DFT results

According to r²SCAN with HSE06 band edges, Hg on Cu's site in Cu2HgSiSe4 (Pmn21) has a (+/0) defect level above the top of the valence band of 1.04 eV and a (+/0) defect level below the bottom of the conduction band of 0.01 eV.
According to r²SCAN, a random alloy of BaFe1.5Ir0.5P2 (I4/mmm) has a mean abs. μ$_{spin}$ in Fe spheres of 2.28 μB and a mean abs. μ$_{spin}$ in Ir spheres of 0.11 μB.
At the PBE0 level, the fluorine-nitrogen pair (F$_{i}$–N$_{O}$) in monoclinic ZrO$_{2}$ (P2$_{1}$/c, monoclinic) (remark: N_O–F_i(+6) can rearrange into a lower defect; the host may rearrange around N_O–F_i(+6); N_O–F_i(+6) may not be converged; N_O–F_i(+4) can rearrange into a lower defect; the host may rearrange around N_O–F_i(+4); N_O–F_i can rearrange into a lower defect) shows a (6+/4+) defect level above the top of the valence band of 0.93 eV.
According to r²SCAN with HSE06 band edges, interstitial aluminum (Al$_{i}$) in AlVO$_{4}$ (C2/m, monoclinic) (optimal growth conditions for forming the defect) has a defect formation enthalpy with the Fermi energy at midgap of 1.95 eV.